Computed values

monoclinic HfO2 (P21/c), Li on Hf's site, in its lowest form at each charge by hybrid DFT (HSE06) (remark: not checked against measurements) → lowest diagonal component of the elastic dipole tensor in its principal axes, for charge state -1 and a Fermi level at the valence band edge (positive if it swells the crystal) -6.4 eV, elastic dipole P_mid (intermediate eigenvalue, positive for outward expansion of the crystal), charge -1, E_F = VBM -1.4 eV, highest elastic dipole principal value for the defect with charge -1, Fermi level at the top of the valence band (expansion positive) 9.5 eV
MoF₅* on Mo(321) by optB88-vdW//rev-vdW-DF2 (remark: the same calculation in rev-vdW-DF2 missed its lab check; some starts fell apart, so it may be short-lived) → ΔE_ads (negative for stable adsorption) -4.81 eV, E_f [reference phases: Mo(s), HF(g), H₂(g)] -5.84 eV